{"compound": "VN", "space_group": "Fm-3m", "system": "in tension along [100], other stresses relaxed", "method": "PBEsol", "remark": "in r2SCAN the structure is unstable, or nearly so, even before it's strained", "true tensile stress (at 1% tensile strain) [GPa]": 5.78, "true tensile stress (at 2.5% tensile strain) [GPa]": 13.3, "true tensile stress (at 5% tensile strain) [GPa]": 22.7, "true tensile stress (at 7.5% tensile strain) [GPa]": 28.8, "true tensile stress (at 10% tensile strain) [GPa]": 32.3, "true tensile stress (at 12.5% tensile strain) [GPa]": 34.1}
{"compound": "amorphous 2:3:1 indium-gallium-zinc oxide", "system": "13 non-hydroxyl O atoms (those within 4 Å of the defect) at interstitial H (charge +1; as a hydroxyl; nearest metals Ga at 2.5 Å, Zn at 2.6 Å, Zn at 2.8 Å, In at 2.9 Å and In at 2.9 Å)", "method": "r²SCAN", "remark": "not checked against measurements; a learned potential made the glass; without the cell's charged background, about 0.2 eV higher per unit of positive charge", "mean initial-state O 1s binding-energy shift (relative to the same atoms without the defect) [eV]": 0.10}
{"compound": "monoclinic HfO2", "space_group": "P21/c", "system": "Y on Hf's site next to Zr on Hf's site, charge +1, spin 1, about C1 symmetry, nucleus: Hf with 7 O at 2.06 to 2.18 Å, 2.17 Å from the atom with the most spin", "method": "r²SCAN on HSE06 geometries", "remark": "the isotropic part lacks core polarization", "isotropic ¹⁷⁷Hf hyperfine coupling a [MHz]": -8.69, "axial ¹⁷⁷Hf hyperfine coupling b (A∥ = a + 2b) [MHz]": -0.27}
{"compound": "reaction Ni(iPr-dad)2* + O* → Ni(iPr-dad)* + CH3CH(CH3)NCH(O)CHNCH(CH3)CH3* on Ni(111)", "system": "iPr-dad: 1,4-diisopropyl-1,4-diazabutadiene", "method": "optB88-vdW//rev-vdW-DF2", "remark": "this method puts whole depositions too far uphill", "reaction energy (each species adsorbed separately) [eV]": 0.29}
{"compound": "ZrO2 (polar orthorhombic, Pca2_1) co-doped with La on 3.12% and Sc on 3.12% of cation sites, with charge-compensating vacancies on 1.56% of the O sublattice", "system": "zero stress, single Zr30LaScO63 SQS cell, homogeneous polarization switching with polar and spacer layers interchanged", "method": "r²SCAN", "remark": "the same calculation in r2SCAN+rVV10 missed its lab check; real films switch at far lower fields", "intrinsic coercive field from the path's steepest slope (forward) [MV/cm]": 8.2, "intrinsic coercive field from the path's steepest slope (backward) [MV/cm]": 7.2}
{"compound": "wolfram", "space_group": "Im-3m", "system": "Ar substituting for W at a ⟨100⟩ edge dislocation, b = ⟨100⟩, line direction ⟨011⟩, slip plane (011), defect spacing of 8.9 Å along the line", "method": "PBEsol", "distance from Ar to its nearest atom (in the bulk) [Å]": 2.73, "Löwdin charge of Ar (in the bulk) [e]": 0.47}
{"compound": "zirconium", "space_group": "P6_3/mmc", "system": "Os diffusing by the vacancy mechanism, occupying the Zr lattice site, associated with a missing Zr atom", "method": "optB86b-vdW on r²SCAN geometries", "remark": "not checked against measurements", "migration barrier (within the (001) plane) [eV]": 1.16, "upper bound on the migration barrier (in all three dimensions) [eV]": 1.30, "top of the highest hop in which the guest moves (above the lowest guest-vacancy pair) [eV]": 1.16, "solute-vacancy binding energy (positive if they attract) [eV]": 0.39}
{"compound": "bare Mo(110)", "system": "surface Mo atom (bonded to 10 Mo, and to C of the adsorbate; 0.1 Å above the adsorbate-free surface's top heavy atom) beside intact adsorbed CF2, coverage 0.89 per nm²", "method": "r²SCAN on r²SCAN+rVV10 geometries", "remark": "at best metastable, as a reacted form is lower", "Bader charge of Mo (ground state) [e]": 0.28, "Bader charge of Mo (with the core hole, counting its charge) [e]": -0.19}
{"compound": "a-In-Zn-O (cation ratio In:Zn = 1:1)", "system": "In atom (bonded to 6 O; 3.60 Å from the defect) at an O vacancy holding two H (charge 0; as two H on metals; the missing O was bonded to 2 In and 2 Zn; nearest metals Zn at 2.0 Å, In at 2.1 Å, Zn at 2.5 Å, In at 2.7 Å and In at 3.4 Å)", "method": "HSE06 on r²SCAN geometries", "remark": "such values missed their lab check, which had only other elements; a learned potential made the glass; the structure isn't a minimum in HSE06", "quadrupole coupling C_Q of ¹¹⁵In [MHz]": 213}
{"compound": "silicon (100)-(2×1) with a single chlorine on each dimer atom", "system": "etch step (*Ge)2(*GeCl)SiCl + Cl(g) → (*Ge)(*GeCl)SiCl2 + *Ge• (Cl• breaking the Si-Ge back bond, from the Si side; Ge in place of three of the site's Si neighbours), cell area 1.18 nm²", "method": "r²SCAN+rVV10", "remark": "not checked against measurements; its electronic state is in doubt; without the halogen atom's spin-orbit coupling", "reaction energy (from the separated reactants to the product) [eV]": -1.60}
{"compound": "amorphous InGaZnO4 surface carrying 6.9 × 10¹⁴ OH/cm²", "system": "loss peak (mostly the symmetric C-H stretch of CH3 bonded to C) in the infrared difference spectrum (after less before, reacting groups only, field normal to the surface, 20 cm-1 line width) of the step O-H* + O-SiH2(NEt2)* → (O)2SiH2* + HNEt2 (earlier: SiH2(NEt2)2 binds at O-H and loses NEt2 as HNEt2), simulation cell of 1.2 nm²", "method": "r²SCAN+rVV10", "remark": "not checked against measurements; one small patch, and a learned potential made the glass; the product may have lower forms", "infrared intensity lost (per cell, as that of one line of the same height) [km/mol]": 9.7}
{"compound": "the aqueous oxidation of the Si-Si bond of SiF3-SiF3 (a cluster model of silicon) by H2O2", "system": "3 further explicit waters, etchant at 1 mol/L, multistep oxidation", "method": "r²SCAN-D4/SMD//B3LYP-D4", "remark": "this method missed its lab check; in ωB97M-V/SMD it lies below a neighboring minimum, so is no barrier from that side", "Gibbs energy of the first transition state relative to the separated reactants (Si-O forms, 25 °C) [kJ/mol]": 4.9, "Gibbs energy of the second transition state relative to the separated reactants (25 °C) [kJ/mol]": 3.5, "Gibbs energy of the fourth transition state relative to the separated reactants (Si-O forms and H transfer, 25 °C) [kJ/mol]": -15.9}
{"compound": "Si2Cl6 adsorbed on fluorinated β-Ga2O3(010) with 2.9 terminal and 8.7 bridging F per nm²", "system": "intact molecule, surface coverage 0.73 nm^-2", "method": "ωB97M-V//r²SCAN+rVV10", "remark": "not checked against measurements; the surface is metastable, as it has a lower form", "adsorption energy (negative if bound) [eV]": -0.98}
{"compound": "substrate-free Hf0.5Zr0.5O2 film with a thickness of 4 cation layers, cut parallel to the (001) plane of the polar Pca21 crystal", "system": "polar axis along c, alternating Hf and Zr planes, 2 H2O adsorbed per 26 Å² surface cell on each side", "method": "HSE06 on r²SCAN+rVV10 geometries", "remark": "not checked against measurements; it may have no barrier to the lower form; sensitive to the arrangement of H; only metastable; the k-mesh can miss a band edge", "electron affinity (from the bulk band edge, polarization's positive face) [eV]": -0.30, "electron affinity (from the bulk band edge, polarization's negative face) [eV]": 0.36}
{"compound": "a-Ga-Zn-O (cation ratio Ga:Zn = 5:1)", "system": "Ga atom (neighbours O at 1.84, 1.84 and 1.86 Å; H at 1.62 Å; nearest metal Ga at 3.05 Å; 1.62 Å from the defect) at an O vacancy with one H 2.2 Å away (charge -1; as H on metal; the missing O was bonded to 2 Ga and 1 Zn; the metals nearest to the vacant site are Ga at 1.6 Å, Ga at 1.7 Å, Zn at 2.4 Å, Ga at 3.0 Å and Ga at 3.1 Å)", "method": "HSE06 ΔSCF on r²SCAN geometries", "remark": "not checked against measurements; a learned potential made the glass; metals trap two of the electrons; without the cell's charged background, about 0.2 eV higher per unit of positive charge", "core-level Ga 2p binding-energy shift (relative to its element's mean in the defect-free film) [eV]": 0.44}
{"compound": "α-quartz SiO2", "space_group": "P3221", "system": "Sn on Si's site next to interstitial Cu, charge +2, spin 1/2, about C1 symmetry, nucleus: Cu with 4 O at 1.87 to 2.22 Å, part of the defect and with the most spin", "method": "PBEsol on HSE06 geometries", "remark": "transition-metal guests' couplings missed their lab check; the orbital term is left out, and may be large", "axial ⁶³Cu hyperfine coupling b (A∥ = a + 2b) [MHz]": 210}
{"compound": "the reaction Al(CH3)2Cl2* + NiCl* → Al(CH3)Cl2* + Ni(CH3)Cl* on Al-terminated NiAl(100)", "method": "RPBE//rev-vdW-DF2", "remark": "the saddle is only one stage's, and another may be higher; DFT didn't follow the whole path", "activation barrier from the separately adsorbed reactants [eV]": 0.57}
{"compound": "bare, unpassivated (101) surface of the anatase polymorph of TiO2", "system": "C atom (bonded to H, C and S; one of 2 alike) of intact adsorbed thiophene, areal coverage of 0.86 per square nanometer", "method": "r²SCAN ΔSCF on r²SCAN+rVV10 geometries", "remark": "not checked against measurements", "core-level C 1s binding-energy shift (relative to C bonded to H, C and S in gaseous thiophene) [eV]": -0.49, "initial-state part of the C 1s shift (relative to C bonded to H, C and S in gaseous thiophene) [eV]": 0.70, "final-state (screening) part of the C 1s shift (relative to C bonded to H, C and S in gaseous thiophene) [eV]": -1.19}
{"compound": "Y2O3 glass", "system": "one triplet O2 molecule, at rest in the deepest energy well of a single cell, centered 1.37 Å from the closest atom of the undisturbed matrix, with a closest O–O contact of 2.54 Å", "method": "r²SCAN+rVV10", "remark": "a learned potential made the glass; bonds of the glass change; the search can miss sites where the gas takes an electron or reacts; counted from a lower form of the glass; the gas is partly an ion, which semilocal DFT favours; some of the gas's spin passes to the glass", "harmonic wavenumber of the guest with the glass held still (highest mode) [cm-1]": 1260, "harmonic wavenumber of the guest with the glass held still (2nd highest mode) [cm-1]": 270, "harmonic wavenumber of the guest with the glass held still (3rd highest mode) [cm-1]": 240, "harmonic wavenumber of the guest with the glass held still (4th highest mode) [cm-1]": 200, "harmonic wavenumber of the guest with the glass held still (5th highest mode) [cm-1]": 150, "harmonic wavenumber of the guest with the glass held still (6th highest mode) [cm-1]": 90}
{"compound": "LiF (100)", "system": "ligand transfer F* + HI → I* + HF, which hands I to a top Li atom (originally bonded to 5 F), cell area 1.18 nm²", "method": "HSE06-D3(BJ)//r²SCAN+rVV10", "remark": "r2SCAN+rVV10 missed its lab check on barriers; a higher saddle may lie on the way; no saddle was found; the ligand ends on another atom", "overall barrier (largest rise from any state to a later one, desorption included) [eV]": 0.50}
{"compound": "gas-phase oxidative addition Rh(EtCp)(CO) + HBr → RhH(EtCp)Br(CO)", "method": "ωB97M-V//ωB97X-D3(BJ)", "remark": "this method missed its lab check on transition metals' reaction enthalpies", "reaction enthalpy at 298 K [kJ/mol]": -192.2, "Gibbs energy of reaction at 100 °C and 1 bar [kJ/mol]": -132.1, "Gibbs energy of reaction at 200 °C and 1 bar [kJ/mol]": -115.5, "Gibbs energy of reaction at 300 °C and 1 bar [kJ/mol]": -98.9, "Gibbs energy of reaction at 400 °C and 1 bar [kJ/mol]": -82.3}
{"compound": "solution-phase reaction NH2OH + Ge(OH)3(SiH3) → Ge(OH)3(ONH2) + SiH4 (solvent: water)", "system": "non-ionized species at 1 mol·L⁻¹ in pure water, solvent not modeled explicitly", "method": "ωB97M-V/C-PCM//B3LYP-D4", "remark": "checked against only a few measurements", "Gibbs energy of reaction at 25 °C [kJ/mol]": -21.6}
{"compound": "Co2 cluster adsorbed on clean InP(110)", "system": "lowest-energy motif found, surface reactions not excluded", "method": "rev-vdW-DF2", "remark": "the same calculation in r2SCAN+rVV10 missed its lab check; an atom lies within the surface; it reacts with the surface, and a lower structure may well be missing", "binding energy per atom against isolated adatoms (positive if bound) [eV]": 0.39}
{"compound": "amorphous Si3N4 with 4.3 F and 4.3 NH per nm²", "system": "Hf atom (bonded to 4 N, and to N of the surface) of intact adsorbed Hf(NMe2)4, coverage 0.86 per nm²", "method": "PBEsol ΔSCF on r²SCAN+rVV10 geometries", "remark": "not checked against measurements; one small patch, and a learned potential made the glass; the surface is metastable, as it has a lower form; less sure for a transition metal in a compound", "core-level Hf 4f7/2 binding-energy shift (relative to Hf bonded to 4 N in gaseous Hf(NMe2)4) [eV]": 0.48}